Calculated properties

G0W0+BSE gives CsCl-type MgO an index of refraction at 589 nm (excitons included) of 1.918. As measured, MgO (periclase, Fm-3m) has a refractive index of 1.74 (visible light).